Simulation summary

PBEsol run on monoclinic AuAgSr2O4 (C2/m, no. 12) finished: polycrystalline shear modulus in the Voigt-Reuss-Hill approximation = 33.50 GPa, E_VRH = 89.59 GPa, VRH Poisson's ratio = 0.337, speed of sound (longitudinal, polycrystalline) = 4.299 km/s, aggregate shear-wave velocity VS = 2.132 km/s
PET-OMat-S (machine-learned potential) run on tetragonal Rh2TiSc3 (P4mm, no. 99) finished: polycrystalline shear modulus in the Voigt-Reuss-Hill approximation = 31.88 GPa, E_VRH = 84.58 GPa, C11 = 151.8 GPa, C12 = 64.44 GPa, C13 = 71.60 GPa, C33 = 74.58 GPa